Crystal, Case, Functional, Remark, Result
adsorbate-free Mo(110), "C atom (bonded to O and Cr; one of 3 alike) of intact adsorbed Cr(CO)6, areal coverage of 0.89 per square nanometer", r²SCAN+rVV10, -, bond length C-O 1.14 Å; bond length C-Cr 1.89 Å; height above the adsorbate-free surface's top heavy atom 3.5 Å
clean h-La₂O₃(0001) surface, "C atom (bonded to O and 2 C, and to O of the surface) of intact adsorbed hexafluoroacetylacetone (enol), areal coverage of 0.83 per square nanometer", r²SCAN+rVV10, -, bond length C-O 1.42 Å; shortest bond length C-C 1.51 Å; longest bond length C-C 1.54 Å; bond length C-O (to the surface) 1.40 Å; height above the adsorbate-free surface's top heavy atom 1.7 Å
bare monoclinic ZrO2(-111), "C atom (bonded to O and 2 C, and to O of the surface) of intact adsorbed acetone, coverage 0.75 per nm²", r²SCAN+rVV10, a bond of the surface opens, bond length C-O 1.38 Å; bond length C-C 1.52 Å; bond length C-O (to the surface) 1.46 Å; height above the adsorbate-free surface's top heavy atom 1.2 Å
"aminated monoclinic HfO2(001), with 3.8 bridging NH2 and 3.8 bridging OH per nm²", "C atom (in C7H5CoO2; bonded to O and Co) of reacted CoCp(CO)2 (turned into C7H7CoNO2 (with NH2 from the slab, on Hf)), coverage 0.95 per nm²", r²SCAN+rVV10, "the surface is metastable, as it has a lower form; other products may be lower", bond length C-O 1.18 Å; bond length C-Co 1.67 Å; height above the adsorbate-free surface's top heavy atom 1.5 Å
adsorbate-free Pt(111), "C atom (bonded to O and 2 C, and to Pt of the surface) of intact adsorbed acetylacetone (enol), areal coverage of 0.94 per square nanometer", r²SCAN+rVV10, -, bond length C-O 1.37 Å; shortest bond length C-C 1.50 Å; longest bond length C-C 1.51 Å; bond length C-Pt (to the surface) 2.13 Å; height above the adsorbate-free surface's top heavy atom 2.1 Å